Simulation summary

* AtCuHO4 (space group #62): r²SCAN+U electrons per atom (filled shells, Cu 3d) 9.2, band centre from the valence band top (filled shells, Cu 3d) -3.10 eV, electrons per atom (filled shells, At 6p) 2.0, band centre from the valence band top (filled shells, At 6p) -5.03 eV, electrons per atom (filled shells, O 2p) 5.0, band centre from the valence band top (filled shells, O 2p) -2.72 eV
* B2Ca3GePd9 (space group #164): DFT (r2SCAN) permittivity at 633 nm (ε1) -0.50, permittivity at 633 nm (ε2) 18
* Rh2HfAl (space group Fm-3m): DFT (r2SCAN) states at the Fermi level per eV per atom of its element (Rh 4d) 0.85, states at the Fermi level per eV per atom of its element (Hf 5d) 0.42, states at the Fermi level per eV per atom of its element (Al 3p) 0.46
* Br4La4O3 (space group #25): DFT (r2SCAN) electron density of states mass 1.4 m_e, effective density of conduction states at 300 K 4.4e+19 per cm³, distance to the next conduction band 0.23 eV, hole mass 4.8 m_e, hole density of states mass 3.8 m_e, effective density of valence states at 300 K 1.9e+20 per cm³
* Au5InY4 (space group #123): DFT (r2SCAN) electrons per atom (filled shells, Y 4d) 2.1, band centre from the Fermi level (filled shells, Y 4d) -2.75 eV, electrons per atom (filled shells, Au 5d) 9.6, band centre from the Fermi level (filled shells, Au 5d) -4.99 eV, electrons per atom (filled shells, In 5s) 1.4, band centre from the Fermi level (filled shells, In 5s) -5.14 eV
* Mn2S4Ti (space group #12): DFT (r2SCAN) mean Bader charge (Mn) 1.27 e, mean Bader charge (Ti) 1.82 e, mean Bader charge (S) -1.09 e
* MgO6PoRa2 (space group #225): r²SCAN shifted to the HSE06 gap direct absorption at 589 nm 1.5 per μm, efficiency of an ideal solar cell 0.5 μm thick by direct absorption 17.6 %
* Cl6PbU (space group #163): r²SCAN+U elastic constant (C11) 22.0 GPa, elastic constant (C12) 9.4 GPa, elastic constant (C13) 13.7 GPa, elastic constant (C33) 28.6 GPa, elastic constant (C44) 13.1 GPa, elastic constant (C15) 3.8 GPa
* CrO9Sn2Sr3 (space group #12): r²SCAN+U electron mass (along b) 1.1 m_e, electron mass (at 2° from the normal to the ab plane) 40 m_e
* rock-salt HgSe (space group Fm-3m): DFT (r2SCAN) plasma frequency 5.20 eV, rms Fermi velocity 6.47 ×10⁵ m/s, resistivity times mean free path 13.7 ×10⁻¹⁶ Ω m²
* GdKS4Si (space group #4): r²SCAN+rVV10 shear modulus 17.8 GPa, Young's modulus 44.5 GPa, Poisson ratio 0.25, density 3.43 g/cm³, hydrostatic bulk modulus 28.5 GPa, universal anisotropy index 0.92
* C32H26CoF6N2O6 (space group P-1): hybrid DFT (HSE06) theoretical band gap 3.29 eV